ωB97X-D3(BJ) run on the gas-phase addition VOCl3 + N2H4 → V(NH2NH)(OH)Cl3 finished: V Hirshfeld charge (product) = 0.38 e
ωB97X-D3(BJ) run on addition VOCl3(g) + SiH4(g) → V(SiH3)(OH)Cl3(g) (remark: a species has a lower, rearranged form) finished: V Hirshfeld charge (product) = 0.33 e
ωB97X-D3(BJ) run on insertion VCl4(g) + SiH2(g) → V(SiH2Cl)Cl3(g) finished: V Hirshfeld charge (product) = 0.27 e, Si Hirshfeld charge (product) = 0.24 e